Computed values

compound	space group	case	functional	remark	result	measured
Hf2S	P-3m1	-	PBEsol	-	formation energy -1.09 eV per atom	-
Ni2Ge3O8	C2/m	-	PBEsol	-	bulk modulus 159 GPa	-
Ba3Pt7Sn2	C2/m	neutral C in an interstitial position (C_i), 36-atom supercell, elemental reference states	r2SCAN	-	formation energy 1.51 eV	-
HfSc7As4	I-42m	-	r2SCAN	-	density 5.522 g/cm³; mean distance to the nearest neighbour 2.783 Å; lattice constant a 5.655 Å; lattice constant c 14.91 Å; mean distance from Sc to its 5 nearest neighbours 2.850 Å; mean distance from Hf to its 5 nearest neighbours 2.836 Å	-
HfTaVSi6	P2	Nb-on-Ta substitution (Nb_Ta), site fraction 1/4	PBEsol	-	substitution energy -0.21 eV	-
AuZn	P213	neutral Au-site vacancy (V_Au), supercell of 32 atoms	vdW-DF3-opt1	-	density of states within about 0.4 eV of the Fermi level 0.280 states/eV per atom	-
Fe5Co3Ni2	C2/m	-	r2SCAN	-	mean distance from Ni to its 12 nearest neighbours 2.553 Å	-
In3Ga5P7As	Pmm2	neutral In-on-P antisite (site 1 of 7), 32-atom cell, from the pure elements	OFR2	doubtful: it includes the strain energy of another functional's geometry	formation energy 2.53 eV	-
La2ScPd4Sb3	C222	Sr-on-La substitution (Sr_La), site fraction 1/6	HSE06	-	substitution energy 0.81 eV	-
NiTi2O5	Cmcm	-	SevenNet-l3i5 (machine-learned potential)	without LO-TO splitting	highest zone-center phonon 740 cm⁻¹	-
Nb6WPd	I4/mmm	(100) surface, 11.4 Å film	r2SCAN	-	mean distance to the nearest neighbour 2.737 Å; distance between the film's outermost nuclei 9.254 Å; shortest distance between two atoms 2.677 Å	-
Pb3Sn2Se2Te3	R3m	(11-20) surface, thickness t = 8.8 Å	rSCAN	-	ionization energy 4.71 eV	-
hexagonal La2O3	P-3m1	-	HSE06	-	computed widest gap near the Fermi level 5.318 eV; computed gap between filled and empty levels 5.318 eV	band gap 6.0 eV
Pd2SbTe3	P-3	neutral Te interstitial, 36-atom cell	PBEsol	-	density of states within about 0.4 eV of the Fermi level 0.513 states/eV per atom	-
CrB-type ZrSi	-	(100) surface, thickness t = 9.3 Å	r²SCAN+D3(BJ)-ATM	-	density of states within about 0.2 eV of the Fermi level 0.671 states/eV per atom	-
GeAs2	Pbam	sheet, 2 layers	LDA	-	ionization energy 5.08 eV	-